We ran DFT (r2SCAN) on Pd substituting for Pt (Pd_Pt) in Mg4IrPtAl2 in P-6m2, no. 187 (1/4 substitution) and found that its energy of substitution is 1.0 eV.
When BaSr3Rh2H10 in Pmm2, no. 25 is calculated with DFT (PBEsol), the cell volume per atom is 14 Å^3/atom.
When the (100) surface of Fe6Ga2Al in C2/m (7.9 Å film) is calculated with DFT (r2SCAN) (remark: doubtful: the cells may differ in a second way, such as a distortion that only some of them made, so their differences needn't come from the stated change), the work function Φ is 3.8 eV.
When Nb4AlC2P in P-6m2, no. 187 is calculated with SevenNet-0 (machine-learned potential), the formation enthalpy is -0.7 eV per atom.